Computed values

According to DD-PBE0 on HSE06 geometries, a substitutional S dopant adjacent to a substitutional Te dopant in elemental silicon (charge +1, spin 1/2, about Cs symmetry, nucleus: Si with 4 Si at 2.35 to 2.37 Å, 3.75 Å from the atom with the most spin, mean of 2 alike) (remark: probably depends on the cell's size; sensitive to the k-mesh) has an atomic spin population (Voronoi partitioning) of 0.013 electrons. At the HSE06 level, a Hf substitutional on Si adjacent to a Mg substitutional on Si in beta-trisilicon tetranitride (spin state with total moment 1 μB for defect charge -1 and 0 μB for defect charge -2) (remark: from an extrapolated curve; such barriers missed their lab check, and real ones can be far lower) shows a height of the crossing point above the initial-state minimum in the configuration coordinate diagram, hole capture at q = -2 of 0.26 eV. According to LDA, antipolar orthorhombic (Pbca) Hf0.75Zr0.25O2 with Mg on 3.12% of the cation sites and compensating vacancies on 1.56% of the O sites (stress-free, one quasi-random Hf23Zr8MgO63 cell) (remark: not checked against measurements) has a smallest pseudocubic lattice constant of 4.957 Å, an intermediate axis length of the pseudocubic unit cell of 5.020 Å and a length of the longest pseudocubic cell edge of 5.178 Å. At the r2SCAN on r2SCAN+rVV10 geometries level, a surface O atom (bonded to 3 Cu, and to Si of the adsorbate; 0.3 Å above the adsorbate-free surface's top heavy atom) beside reacted Si2Cl6 (split into Cl4Si2 (on Cu and O) and 2 × Cl (on Cu)) on bare Cu2O (111) substrate (adsorption density 0.81 nm⁻²) (remark: another termination may be more stable; the surface is metastable, as it has a lower form; other products may be lower) shows a Bader effective charge of oxygen in the ground state of -1.44 e. According to r2SCAN+rVV10, a single Ta adatom on monolayer MoSe2 (remark: this method missed its lab check on barriers; the adatom is metastable, as it's lower once it enters or rearranges the surface; it may sink or react before it hops) has a hopping barrier along the easiest diffusion direction of 0.701 eV. At the r2SCAN+rVV10 level, polar o-ZrO2 with 12.5% of the cations replaced by Ce ((001)-oriented film at 0% epitaxial strain, biaxial, one Zr28Ce4O64 special quasirandom structure, uniform switching through the Pbcm phase, oxygen ions passing through the cation planes) shows an average anion displacement during polarization switching, measured against the cations of 0.760 Å and an average effective charge carried by an anion during switching of -2.03 e. According to r2SCAN + T-matrix and Boltzmann transport, Pb on Ga's site in ZnInGaO4 in R3m (ordered model, charge +1, no free-carrier scattering, 1e20 defects/cm³) (remark: this method missed its lab check on dopants that give free carriers; the real, disordered material conducts heat much less well) has a mean inverse phonon lifetime at 0.5 THz from the defect mass difference alone of 0.024 ns⁻¹, a mean inverse phonon lifetime at 1 THz from the defect mass difference alone of 0.44 ns⁻¹, a mean inverse phonon lifetime at 1.5 THz from the defect mass difference alone of 3.2 ns⁻¹, a mean inverse phonon lifetime at 2 THz from the defect mass difference alone of 12 ns⁻¹, a mean inverse phonon lifetime at 3 THz from the defect mass difference alone of 24 ns⁻¹ and a mean inverse phonon lifetime at 4 THz from the defect mass difference alone of 42 ns⁻¹. According to ωB97X-D3(BJ), gaseous ScClF2 has a permanent dipole moment of 0.57 D. According to PBEsol ΔSCF on HSE06 geometries, a Si atom (bonded to 2 O at 1.61 to 1.62 Å, 1 N at 1.70 Å and 1 Si at 2.33 Å; bonded to the added N; 1.3 Å into the amorphous SiO2 from the interface) at a Si dangling bond (backed by two O and one Si) with added NH2 (charge 0; 1.7 Å into the amorphous SiO2 from the interface) in a stack of SiO2 on (110)-oriented Si (remark: atoms' shifts narrowly missed their lab check; one small model of the interface; the frozen core made Si's shifts 12% too large in test molecules) has a Si 2p chemical shift relative to the same atom in the absence of the defect of 0.11 eV, an initial-state part of the defect-induced Si 2p BE shift (same atom, with vs. without the defect) of 0.04 eV and a final-state relaxation contribution to the Si 2p BE shift vs. the same atom with no defect of 0.07 eV. At the r²SCAN level, Ti segregated at the Σ9 (114)[1-10] symmetric tilt grain boundary in fcc Rh (solute swapped for a Rh atom 0.7 Å from the plane of the boundary, one per 1.23 nm² of boundary area) (remark: this method missed its lab check) shows an energy of the segregated solute minus that of the solute on a substitutional site in bulk Rh of -0.03 eV. According to ωB97M-V/SMD//B3LYP-D4, H2O2 + Hf(OH)3(OHfF3) → HfF3(OOH) + Hf(OH)4 (in water) (1 M in pure H2O, no dissociation, no explicit solvent waters) (remark: checked against only a few measurements) has a change in Gibbs energy on reaction at 25 °C of 11.2 kJ mol⁻¹ and an electronic reaction energy of 19.5 kJ mol⁻¹. At the r2SCAN ΔSCF on r2SCAN+rVV10 geometries level, an F atom (bonded to C; one of 6 alike) of intact adsorbed hexafluoroacetylacetone (enol) on clean Al(111) (adsorption density 0.91 nm⁻²) (remark: its lab check passed, but had no case like this; the hole is probably overscreened in this small cell) shows a F 1s BE (vs. E_F, one-point calibration to experiment) of 688.36 eV.